DFT results

VMoO5F (space group P-1) by r²SCAN+U -> theoretical least direct gap 1.87 eV
AuCs2PO4 (space group C2/m, monoclinic) by DFT-r2SCAN (remark: without LO-TO splitting) -> highest zone-center phonon frequency 1120 cm-1
tin monophosphide (space group Pnnm, orthorhombic) by r²SCAN+rVV10 -> net magnetic moment 0.00 μB/atom
Pb2SrSeS2 (space group Immm, orthorhombic) by r²SCAN+rVV10 -> formation energy -1.26 eV/atom
pyrite-type nickel diselenide (space group Pa-3, cubic) by DFT-r2SCAN (remark: without scattering by spins) -> lattice thermal conductivity along a at 300 K by the Boltzmann equation in r2SCAN 9.26 W/(m K), lattice thermal conductivity along b at 300 K by the Boltzmann equation in r2SCAN 9.26 W/(m K), lattice thermal conductivity along c at 300 K by the Boltzmann equation in r2SCAN 9.26 W/(m K), mean lattice thermal conductivity with one isotope of each element at 300 K by the Boltzmann equation in r2SCAN 10.08 W/(m K), lattice thermal conductivity in its best direction at 300 K by the Boltzmann equation in r2SCAN 9.26 W/(m K)
RuB (space group P-6m2), (11-20) surface by DFT-r2SCAN -> work function 4.29 eV
rhodium orthovanadate (space group P4_3, tetragonal), gap: HSE06, wavelength: 365, period: 100, width: 30, height: 150 by r²SCAN with the gap of HSE06, with independent particles -> film's refractive index n at 365 nm 3.31, film's extinction coefficient k at 365 nm 1.77
PdSrO3 (space group Pnma, orthorhombic), carriers: electrons by DFT-HSE06 -> least vertical distance from the electrons' band to the next, near its edge, in HSE06, up to 5 eV 0.00 eV, limited density-of-states mass of the electrons in HSE06 2.24 mₑ
Zn2Pd4As (space group P4/mmm, tetragonal) by DFT-r2SCAN -> formation energy -0.45 eV/atom
IrSb (space group P63/mmc), (20-21) surface by DFT-PBEsol -> surface energy 1.11 J/m2
Bi2Co3O9 (space group I23) by DFT-r2SCAN -> largest atomic moment 0.57 μB, magnetisation 0.22 T, lead of parallel spins over the best other order 12 meV per magnetic atom
bismuth sesquioxide (space group P-42_1c, tetragonal) by r²SCAN+rVV10 -> density 9.25 g/cm³, energy above competing phases 13 meV/atom, cohesive energy 4.06 eV/atom; vs measured: density = 9.14 g/cm³ (β, tetragonal); Bi2O3 (P21/c): cohesive energy = 1735.6 kJ/mol, or 3.5977 eV per atom (298.15 K, enthalpy of atomisation at 298 K)